DFT results

| Crystal | System | Method | Remark | Electronic free energy relative to AbBcBbA BcCaCcB stacking with 3×10¹³ holes per cm² [meV per unit cell] | Electronic free energy relative to AbBcBbA BcCaCcB stacking with 1×10¹³ holes per cm² [meV per unit cell] | Electronic free energy relative to AbBcBbA BcCaCcB stacking with 0.3×10¹³ holes per cm² [meV per unit cell] | Electronic free energy relative to AbBcBbA BcCaCcB stacking with no carriers [meV per unit cell] | Electronic free energy relative to AbBcBbA BcCaCcB stacking with 0.3×10¹³ electrons per cm² [meV per unit cell] | Electronic free energy relative to AbBcBbA BcCaCcB stacking with 1×10¹³ electrons per cm² [meV per unit cell] |
|---|---|---|---|---|---|---|---|---|---|
| parallel bilayer of WSi2N4 midway between AbBcBbA BcCaCcB and AbBcBbA CaAbAaC stacking | planes listed from the bottom, A/B/C for anions, doped via symmetric top and back gates, Fermi-Dirac smearing of 300 K, atomic coordinates frozen | rev-vdW-DF2 | not checked against measurements | 11.71 | 11.74 | 11.67 | 11.60 | 11.68 | 11.71 |